Computed values

- ScPdIn2 [Cmcm, orthorhombic]: PBEsol Debye characteristic temperature from elastic data 261.8 K
- Sc4HfN4 [R-3m, rhombohedral]: PBEsol mean atomic volume 12.7 Å3/atom
- TaWCr2 (110) [Fm-3m, cubic], 8.6 Å thick film: r2SCAN+rVV10 surface formation energy 3.63 J/m^2
- PtNb2Se6 [C2/m, monoclinic], sheet, 1-layer-thick film: PET-OMat-S (machine-learned potential) (remark: doubtful: it includes the strain energy of another functional's geometry) ΔE_f -0.70 eV per atom
- Ti2WNi [P4/mmm, tetragonal], neutral W vacancy, 32-atom cell, μ_i = μ_i(pure element): PET-OMat-S (machine-learned potential) defect formation enthalpy ΔH_f 1.78 eV
- Sr6S5Se (010) [C2/m, monoclinic], 19.1 Å thick film: v2-sregTM ionisation energy 4.18 eV
- Mn4Al13Si4 [I-4m2, tetragonal], Fe atom occupying a Mn lattice site, 1 out of 8: PET-OMat-S (machine-learned potential) substitution energy E_sub 0.17 eV
- CaZn2Bi2 (11-20) [P-3m1, trigonal], 9.1 Å thick film: PBEsol EA 3.27 eV
- Mg5In6Al (001) [Immm, orthorhombic], 6.8 Å thick film: PET-OMAD-S (machine-learned potential) surface formation energy 0.58 J/m^2
- LaB2C [R-3m], Ta substituting for La (3-fold site), 1 in 6: HSE06 substitution energy E_sub 1.82 eV
- RuNi2Cu2 (11-20) [R-3m, rhombohedral], 8.9 Å thick film: r²SCAN density of states N(E) averaged over approximately E_F ± 0.2 eV 1.044 states/eV per atom
- RbSrCl2Br (100) [P4/mbm, tetragonal], 11.4 Å thick film: WC EA 2.31 eV
- Zr3PtPd2Al3 [P-62m, hexagonal]: PET-OMat-S (machine-learned potential) (remark: doubtful: it relaxed to a cell whose proportions differ from the given one's by over 8%; without LO-TO splitting) top zone-centre optical mode 311 cm⁻¹
- BaMgAsF [P4/nmm]: PBEsol mean atomic volume 22.5 Å3/atom
- potassium hydrosulfide [Pmc21, orthorhombic], P atom occupying a S lattice site (site 2 of 2), 1 out of 8: HSE06 (remark: doubtful: differences from other cells or methods may come from unequal k-meshes, smearings or other settings) largest local spin magnetic moment μ_spin 0.088 μ_B
- rock-salt strontium polonide: HSEsol calculated minimum direct energy gap 2.247 eV
- AuAgCuIn [P3m1, trigonal], neutral Ag vacancy, 36-atom host supercell: PBEsol density of states N(E) averaged over approximately E_F ± 0.4 eV 0.299 states/eV per atom
- Pd3Se2 [R32], (0001) surface, 10.4 Å film: optB88-vdW (remark: doubtful: it includes the strain energy of another functional's geometry) surface formation energy 1.11 J/m^2
- SrPdNiGa5 (010) [Imm2, orthorhombic], 10.7 Å thick film: BEEF-vdW density of states N(E) averaged over approximately E_F ± 0.2 eV 0.504 states/eV per atom
- GaAlSeS [P3m1, trigonal], sheet, 2 layers thick: r2SCAN+D3(BJ) (remark: doubtful) EA 3.34 eV
- Nb6Al7 [R-3m, rhombohedral], Hg atom occupying an Al lattice site (6-fold site), 1 out of 28: MACE-MPA-0 (machine-learned potential) substitution energy E_sub 0.91 eV
- BaGeP2 [I-42d]: r²SCAN ΔE_f -0.71 eV per atom
- Ag2HgSI2 (100) [Cmc21, orthorhombic], 20.3 Å thick film: HSE06 ionisation energy 6.55 eV
- Rh2NiAl3 [P2/m, monoclinic]: HSE06 (remark: doubtful: the cells may differ in a second way, such as a distortion that only some of them made, so their differences needn't come from the stated change) density of states N(E) averaged over approximately E_F ± 0.4 eV 0.220 states/eV per atom
- Sc2Co3Cu4 [Fmmm, orthorhombic]: r²SCAN mean atomic volume 13.3 Å3/atom
- molybdenum dichloride dioxide [Cc, monoclinic]: HISS calculated widest DOS gap near the Fermi level E_F 3.557 eV, calculated electronic gap between occupied and empty levels 3.557 eV
- BaRuV2O8 [P-3m1], Mo substituting for V, 1 in 6: r²SCAN a 5.547 Å, c-axis lattice parameter 7.145 Å, mean distance between the dopant and its 4 nearest neighbours 1.766 Å, change in cell volume per atom 1.397 %
- Cs2Li2TiO4 [P-1, triclinic], As atom occupying an O lattice site (site 2 of 4), 1 out of 16: r²SCAN a 5.764 Å, unit-cell parameter b 5.925 Å, c-axis lattice parameter 10.17 Å, average distance from the impurity site to its closest neighbour 2.500 Å, change in cell volume per atom 9.294 %
- ScGeTe3 [P21/m, monoclinic], sheet, 2 layers thick: rVV10 WF 5.57 eV
- MgZrAuAg [F-43m, cubic]: PBEsol density of states N(E) averaged over approximately E_F ± 0.4 eV 0.477 states/eV per atom
- Y3PdAg2 [P4/mmm], (110) surface, 10.0 Å film: r²SCAN density of states N(E) averaged over approximately E_F ± 0.2 eV 0.780 states/eV per atom
- iridium diboride (001) [Pmmn, orthorhombic], 8.0 Å thick film: HSE12s calculated band-gap energy 0.00 eV